DFT (PBEsol) gives La2ScAlO6 (P4/mmm) (at 10 GPa) a cell volume per atom of 11.3 Å³/atom.
HSE06@PBE gives hexagonal SiC (P63mc, No. 186) (+0.5% biaxial strain parallel to (0001)) (remark: doubtful: the k-mesh, or the interpolation on it, may be too coarse) a calculated band-gap energy of 2.88 eV. Measurements on unstrained SiC (hexagonal, P63mc) find a band gap of 2.86 eV (single crystal).
CHGNet 0.3.0 (machine-learned potential) gives tetragonal GeSc2Te4 (I-4m2, No. 119) a cell volume per atom of 29.1 Å³/atom.
rigid-ion Morse (force field) predicts that Li8TiO6 (P63cm) has a C44 of 41.48 GPa, an isotropic Poisson ratio (VRH) of 0.338, a longitudinal sound velocity vl (polycrystalline) of 8.240 km s⁻¹, a polycrystalline transverse sound velocity of 4.077 km s⁻¹ and a θD from elastic constants of 637.4 K.